{"compound": "gas-phase dissociative electron attachment e⁻ + CoH(chd) → Co(chd)⁻ + H", "system": "chd: 1,3-cyclohexadiene", "method": "B2GP-PLYP-D3(BJ)//ωB97X-D3(BJ)", "remark": "not checked against measurements; spin-contaminated; a ground state's spin is unsure", "0 K thermochemical limit for the reaction [eV]": 2.44}
{"compound": "Mo(CO)6* + O* → Mo(CO)5* + CO2* on Mo(321)", "method": "RPBE//rev-vdW-DF2", "remark": "this method puts whole depositions too far uphill", "ΔE_r (each adsorbed species calculated separately) [eV]": 0.33}
{"compound": "clean Ru(0001)", "system": "bis(ethylcyclopentadienyl)ruthenium adsorbed on a full inhibitor layer of benzaldehyde (bound by benzaldehyde → C7H5O* + ½ H2; 2.5 per nm²), less one molecule per cell,, 10 Pa gas pressure, 1.57 nm² cell", "method": "transition-state theory on rev-vdW-DF2//r2SCAN+rVV10", "remark": "not checked against measurements; with estimated vibrations", "base-10 logarithm of the equilibrium fractional coverage of the intact adsorbate at 250 °C, without reactions": -5.2}
{"compound": "clean TiN(100) vs. a-SiO2 with 4.1 OH/nm²", "system": "initial uptake of tetrakis(dimethylamido)molybdenum with no inhibitor, partial pressure of the precursor: 10 Pa", "method": "transition-state theory on r2SCAN+rVV10 (no better than guessing on published processes)", "remark": "this method missed its lab check on sticking probabilities; first steps on ideal surfaces, not a film's selectivity; one patch of a glass that a learned potential made; the slab has a lower form; this approach missed its lab check on selectivity; uptake on SiO2 may be too high; uptake on TiN(100) may be too high", "log₁₀(r(TiN(100))/r(SiO2)), T = 150 °C": 0.0, "log₁₀(r(TiN(100))/r(SiO2)), T = 250 °C": 0.0, "log₁₀(r(TiN(100))/r(SiO2)), T = 350 °C": 0.0}
{"compound": "a-Si3N4 surface bearing 4.3 NH2 groups and 4.3 NH groups per nm²", "system": "reaction Ru(dmbd)(CO)3 → RuC9H10O3(NH2)* (in which the surface's Si-N bond parts, with what it took from the surface in brackets; Ru(dmbd)(CO)3 = tricarbonyl(2,3-dimethylbutadiene)ruthenium), in-plane cell area 1.16 nm²", "method": "ωB97M-V//r2SCAN+rVV10", "remark": "r2SCAN+rVV10 missed its lab check on barriers; its edge-sharing tetrahedra may be unusually reactive; one patch of a glass that a learned potential made; the slab has a lower form", "activation energy from the adsorbed state [eV]": 1.91, "saddle-point energy relative to the isolated reactants [eV]": 1.07}
{"compound": "the reaction CH3CH2OH* → CH3CH2O* + H* on Co(0001)", "method": "optB88-vdW//rev-vdW-DF2", "remark": "the same calculation in rev-vdW-DF2 missed its lab check", "reaction barrier measured from the adsorbed reactant [eV]": 0.79, "transition-state energy referenced to the vapour-phase reactant [eV]": 0.08}
{"compound": "a (100) superlattice of rutile TiO2 and GeO2", "system": "3 and 3 cation planes in turn, stress-free, space group P2/m, the ideal rutile cell's axes, single domain at 0 K and fixed strain", "method": "LDA", "remark": "the same calculation in r2SCAN+rVV10 missed its lab check; undoped rutile TiO2 comes out much too soft", "minimum principal static relative permittivity": 26.1, "median eigenvalue of the static permittivity tensor ε_s": 40.5, "maximum principal static relative permittivity": 112}
{"compound": "Si(111):Cl with one Cl per top Si", "system": "etch step (*Si)3SiCl + HCl(g) → (*Si)2SiCl2 + *SiH (HCl breaking the Si-Si back bond), 1.15 nm² slab cell", "method": "r2SCAN+rVV10", "remark": "not checked against measurements", "adsorption energy before reaction (negative if bound) [eV]": -0.15}
{"compound": "gaseous ZnEt2(NHMe2)", "system": "name: (dimethylamine)diethylzinc", "method": "ωB97M-V without VV10//ωB97X-D3(BJ)", "total dipole moment [D]": 3.75}
{"compound": "gas-phase reaction CH3CHCCCH2 → CH3CCCCH + H2", "method": "PBE0-D3(BJ)", "remark": "not checked against measurements", "enthalpy change for the reaction at 298 K [kJ/mol]": 156.3, "ΔS_rxn (298 K, 1 bar) [J/(mol K)]": 110}
{"compound": "amorphous HfO2 surface with an OH density of 6.7 nm⁻²", "system": "tricarbonyl(trimethylenemethane)ruthenium adsorbed on a full inhibitor layer of acetic acid (bound by AcOH + OH* → C2H3O2* + H2O; 6.7 per nm²), less one molecule per cell,, in-plane cell area 1.19 nm²", "method": "r2SCAN+rVV10", "remark": "one patch of a glass that a learned potential made", "shortest distance from the molecule's H to an inhibitor's O [angstrom]": 2.38, "Δz of the precursor's Ru from the undisturbed layer's top heavy atom, positive above it [angstrom]": 2.1, "adsorbate net charge from Bader analysis [e]": 0.00}
{"compound": "intermediate in the aqueous cleavage of the Si-N bond of Si(NH2)2F-N(SiH3)2 (a cluster model of silicon nitride) by OH⁻", "system": "3 further explicit waters, etchant at 1 mol/L, associative path; at this point: adduct", "method": "B3LYP-D4/C-PCM", "Si–N_LG distance (LG: leaving group) [angstrom]": 1.782, "Si-O bond length (entering group) [angstrom]": 1.784, "angle between the newly formed bond and the leaving-group bond [deg]": 94}
{"compound": "wurtzite ZnO", "space_group": "P63mc", "system": "vacancy of Zn next to interstitial H, charge +1, spin 1, about Cs symmetry, nucleus: H with 1 O at 0.98 Å, part of the defect, 2.81 Å from the atom with the most spin", "method": "HSE06", "¹H Fermi contact coupling [MHz]": 0.10, "electron–nuclear dipolar coupling A_dip of ¹H (A∥ = A_iso + 2A_dip) [MHz]": -1.45, "∫(ρ↑ − ρ↓) dV over the atom's Voronoi cell [electrons]": 0.001}
{"compound": "OH-terminated amorphous InGaZnO4 (6.9 OH nm⁻²)", "system": "Zr atom (in C11H24N3Zr; bonded to 3 N and 5 C, and to O of the surface) of reacted ZrCp(NMe2)3 (turned into C11H24N3Zr (with H from the slab, on Ga and O)), surface coverage 0.86 nm⁻²", "method": "r2SCAN on r2SCAN+rVV10 geometries", "remark": "one small patch, and a learned potential made the glass; the surface is metastable, as it has a lower form; other products may be lower", "Bader atomic charge q(Zr) in the electronic ground state [e]": 2.35, "Bader atomic charge q(Zr) in the core-hole final state, hole charge counted [e]": 2.23, "Bader electrons gained by the adsorbate upon core-hole creation (overestimates the charge transfer)": 0.21}
{"compound": "OH-terminated amorphous SiO2 (4.1 OH nm⁻²)", "system": "F atom (in a molecule with no bond to the surface; bonded to C; F-C 1.31 Å; one of 4 alike) of intact adsorbed hexafluorobutadiene, surface coverage 0.69 nm⁻²", "method": "r2SCAN ΔSCF on r2SCAN+rVV10 geometries", "remark": "its lab check passed, but had no case like this; one small patch, and a learned potential made the glass; the surface is metastable, as it has a lower form", "F 1s BE (vs. E_vac of the adsorbate-free surface, one-point calibration to experiment) [eV]": 693.99}
{"compound": "zirconium trialuminide (Al3Zr)", "space_group": "Pm-3m, cubic", "system": "Al_i, Al-Al split interstitial at an Al site, axis close to ⟨001⟩", "method": "r2SCAN + dilute-defect thermodynamics with r2SCAN vibrations", "remark": "not checked against measurements", "log10 of the equilibrium defect site fraction (per lattice site) at 400 °C, on-stoichiometry": -23.4, "log₁₀ of the thermal-equilibrium defect concentration per lattice site at 400 °C for an 0.2 at.% Al excess": -22.3, "log₁₀ of the thermal-equilibrium defect concentration per lattice site at 400 °C for an 0.2 at.% Zr excess": -24.5}